DFT results

crystal & symmetry & case & method & remark & Voronoi spin population of the atom [electrons] \\
\hline
diamond cubic Si & Fd-3m, cubic & substitutional Zn impurity complexed with a substitutional As impurity, charge +1, spin 1, about C3v symmetry, nucleus: Si with 4 Si at 2.35 to 2.37 Å, 3.86 Å from the atom with the most spin, mean of 6 alike & r2SCAN on HSE06 geometries & the ground state is unsure; probably depends on the cell's size & 0.033 \\
beta-CSi & - & Cl at the C position, 3C polytype, charge +2, spin 1/2, about Td symmetry, nucleus: C with 4 Si at 1.87 to 1.89 Å, 3.57 Å from the atom with the most spin, mean of 6 alike & r2SCAN on HSE06 geometries & the cell is far too small for this state & 0.003 \\